First-principles data

Within DD-RSH-CAM, a Ni substitutional on Ge in cristobalite-like GeSe2 [No. 122] (remark: this method missed its lab check on levels) is found to have an emission width at 300 K (electron capture at charge -1) of 0.40 eV.
Fe on Ti's site in rutile TiO2 [P42/mnm] was studied in DD-RSH-CAM (remark: this method missed its lab check on levels), where its emission width at 300 K (hole capture at charge -2) equals 0.68 eV.
Bi on Hf's site in 1T-HfS2 [P-3m1] was studied in DFT-HSE06 (remark: may be too shallow; a less sure level; this method missed its lab check on levels), where its emission width at 300 K (electron capture at charge 0) equals 0.31 eV.
Within DD-RSH-CAM, a W substitutional on Sn in ordered inverse spinel O4SnZn2 [No. 91] is found to have an emission width at 300 K (hole capture at charge +1) of 0.73 eV.